r2SCAN gives the amorphous-SiO$_{2}$/mostly crystalline HfO$_{2}$ interface with an oxide layer of Ba and Ge in a 75:25 ratio (remark: a learned potential made the glass) a Vth change of -1.152 V, a Δt (thickness added to the stack) of 3.012 Å and a (E − E$_{crystalline}$ oxide) per cation of -1.242 eV. r2SCAN gives amorphous SiO2/largely crystalline HfO2 with an oxide layer of 50% Dy and 50% Zr, at 3.6×10¹⁴ cations/cm² (remark: a learned potential made the glass; this method failed its lab check) a Vth change of -0.064 V, a Δt (thickness added to the stack) of 1.340 Å and a (E − E$_{crystalline}$ oxide) per cation of 0.069 eV.